Compound  Space group  Case  Method  Remark  γ_surf [J m⁻²]  observed
Au2GaSn2  No. 36  (0 1 0)-oriented surface, 6.5 Å film  PET-OMat-S (machine-learned potential)  -  0.46  -
Co3NiPt4  No. 139  (1 0 0)-oriented surface, 3.8 Å film  HSE  doubtful: it includes the strain energy of another functional's geometry  1.93  -
Ta5Fe  P4/mmm  (101) surface, 12.1 Å film  r²SCAN+rVV10  doubtful: it includes the strain energy of another functional's geometry  3.22  -
AgCu5Pt4  No. 123  (1 0 1)-oriented surface, 8.1 Å film  LDA  doubtful: it includes the strain energy of another functional's geometry  2.46  -
hcp Au  P63/mmc  (11-20) surface, 4.3 Å film  r²SCAN  doubtful  1.10  Au (fcc, Fm-3m): mean surface energy 1.4 J/m²
Na2SrO2  P-3m1  (11-20) surface, 11.2 Å film  TM  doubtful: it includes the strain energy of another functional's geometry  1.00  -
AuIn2Ni  No. 164  (10-10)-oriented surface, 7.2 Å film  HSE  doubtful: it includes the strain energy of another functional's geometry  0.83  -
L12 ZrAl3  Pm-3m  (111) surface, 7.1 Å film  EAM (force field)  -  1.01  -
Cu2HfS3  No. 11  (1 0 0)-oriented surface, 18.1 Å film  r²SCAN  -  0.33  -
PtTa5W4  No. 123  (1 1 0)-oriented surface, 9.1 Å film  PET-OMat-S (machine-learned potential)  -  2.59  -
AgF4Pd  No. 12  (1 0 0)-oriented surface, 3.6 Å film  r²SCAN  doubtful: it includes the strain energy of another functional's geometry  0.20  -
AgNiS2  No. 194  (11-20)-oriented surface, 5.0 Å film  r²SCAN  -  0.56  -
CuLuO3  No. 62  (1 0 0)-oriented surface, 9.1 Å film  MACE-MPA-0 (machine-learned potential)  -  0.85  -
diindium trioxide  No. 12  (0 0 1)-oriented surface, 13.2 Å film  GGA-PBEsol  -  0.87  -
C2Nb2TaV  No. 156  (11-20)-oriented surface, 6.1 Å film  r²SCAN+SOC  doubtful: it includes the strain energy of another functional's geometry  3.38  -
Ni2ScTi  No. 123  (1 1 0)-oriented surface, 6.4 Å film  BEEF-vdW  doubtful: it includes the strain energy of another functional's geometry  1.45  -